First-principles data

r2SCAN ΔSCF on r2SCAN+rVV10 geometries gives a surface Al atom (bonded to 5 O; 4.1 Å below the adsorbate-free surface's top heavy atom) beside the adsorbed product of the step O-H* + SiH(NMe2)3 → O-SiH(NMe2)2* + HNMe2 on chlorinated alpha-Al$_{2}$O$_{3}$ (0001) with 5.1 terminal Cl per nm² plus 5.1 bridging OH per nm² (adsorbed at an areal density of 0.73/nm²) (remark: its lab check passed, but had no case like this; the product may have lower forms) a XPS chemical shift of Al 2p3/2 from the substrate component of 0.13 eV, an initial-state contribution to the Al 2p3/2 core-level shift relative to the substrate peak of 0.07 eV and a relaxation contribution to the Al 2p3/2 chemical shift with respect to the substrate peak of 0.06 eV.